With RPBE, we obtain for the (010) surface of HfPd5 [Cmmm] a DFT-RPBE adsorption energy E_ads of H of -0.37 eV, an energy of adsorption of OH (GGA-RPBE) of 0.70 eV and a RPBE-calculated ΔE_ads(H) − ΔE_ads(OH) of -1.07 eV.